F₄PbSn (P2/c) by r2SCAN+rVV10 → magnetic moment per atom 0.00 μB/atom
Al₄As₂O₉ (Pbam) by r²SCAN → magnetic moment per atom 0.00 μB/atom
Cs₂HgPt (R3m) by r²SCAN → magnetic moment per atom 0.00 μB/atom
Cl₂O₂W (Fmm2) by r2SCAN+rVV10 → magnetic moment per atom 0.00 μB/atom
RaIF (P4/nmm) by r2SCAN+rVV10 → magnetic moment per atom 0.00 μB/atom
LuO₂Rb (I-42d) by r²SCAN → magnetic moment per atom 0.00 μB/atom
Al₂Ga₃Sc (P4mm) by r²SCAN → magnetic moment per atom 0.00 μB/atom
K₂O (P4₂/mnm) by r²SCAN → magnetic moment per atom 0.00 μB/atom